Calculated properties

elemental silicon, vacancy-Al pair (v_{Si}–Al_{Si}), net spin 0 μB at charge +1 and 1 μB at charge 0 by DD-r²SCAN → (+/0) level relative to the valence band maximum 0.18 eV, (+/0) level's depth below the conduction band minimum 0.97 eV
amorphous In-Ga-Zn oxide (In:Ga:Zn = 5:1:6), O atom (neighbours Zn at 2.03 Å (which has 4 O), In at 2.10 Å (5 O), In at 2.11 Å (6 O), In at 2.17 Å (6 O); 3.94 Å from the defect) at an O vacancy holding one H (charge -1; as H on metal; the missing O was bonded to 1 In and 3 Zn; nearest metals Zn at 1.6 Å, Zn at 1.8 Å, In at 2.0 Å, Zn at 2.2 Å and Zn at 3.1 Å) by LAK on r²SCAN geometries (remark: such values missed their lab check; a learned potential made the glass; it may ionize in a larger cell; metals trap two of the electrons, and in HSE06 such forms are almost never as stable as charge +1) → ¹⁷O quadrupole coupling constant (C_Q) 3.56 MHz, electric field gradient asymmetry parameter 0.52